Simulation summary

CH3O adsorbed on Ir(111) precovered with 1.9 (MeCp) per nm² (1.61 nm² cell) was studied in rev-vdW-DF2, where its d_min(O–Ir), adsorbate O to surface Ir equals 2.02 Å, its longest carbon-hydrogen bond length in the adsorbate equals 1.12 Å and its C–O bond length in the adsorbate equals 1.40 Å.